{"compound": "CdP2", "space_group": "Pna21", "method": "DFT-r2SCAN", "net magnetic moment [μB per atom]": 0.00}
{"compound": "MoZnGa₂", "space_group": "I4/mmm", "method": "DFT-r2SCAN", "net magnetic moment [μB per atom]": 0.00}
{"compound": "KGe₃P", "space_group": "P3m1", "method": "DFT-r2SCAN", "net magnetic moment [μB per atom]": 0.00}
{"compound": "PdPt2H2", "space_group": "P-3m1", "method": "DFT-r2SCAN", "net magnetic moment [μB per atom]": 0.00}